First-principles data

LuBO3 (space group Pnma), under 3 GPa pressure; r²SCAN; computed Eg^dir 5.522 eV